Computed values

When a Ga atom (bonded to 5 O; 3.26 Å from the defect) at interstitial H (charge -1; as a hydroxyl; nearest metals Zn at 2.4 Å, Ga at 2.5 Å, In at 2.6 Å, In at 2.7 Å and Zn at 3.0 Å) in amorphous InGaZnO4 (cooled at 3 K/ps) is calculated with r²SCAN (remark: such values missed their lab check; a learned potential made the glass; it may ionize in a larger cell; metals trap two of the electrons, and in HSE06 such forms are almost never as stable as charge +1; includes a lasting rearrangement of the glass), the ⁷¹Ga quadrupole coupling constant (C_Q) is -19.6 MHz and the EFG asymmetry parameter η is 0.20.
We ran transition-state theory on rev-vdW-DF2//r2SCAN+rVV10 on the reaction [C4H9O3P]H* + HfI4 → [C4H9O3P]HfI3* + HI at a full inhibitor layer of butylphosphonic acid (bound by BuPO3H2 + OH* → PC4H10O3* + H2O; 3.4 per nm²) on amorphous SiO2 with 4.1 OH/nm² (supercell area 1.45 nm², p_gas = 10 Pa) (remark: not checked against measurements; a chelated product may be lower; one patch of a glass that a learned potential made; the slab has a lower form; with estimated vibrations) and found that its log10 of the net turnover frequency in s⁻¹ at 150 °C, neglecting competing reactions is 4.0, its log10 of the net turnover frequency in s⁻¹ at 250 °C, neglecting competing reactions is 3.9 and its log10 of the net turnover frequency in s⁻¹ at 350 °C, neglecting competing reactions is 3.9.